r²SCAN+rVV10 gives layered hexagonal (held flat) GaN with Mg on 12.5% of the cation sites and Ge on 12.5% of the cation sites (stress-free, one quasi-random Ga36Mg6Ge6N48 cell) a volume per cation site of 22.13 Å³ and a lattice parameter ratio c/a of 1.381.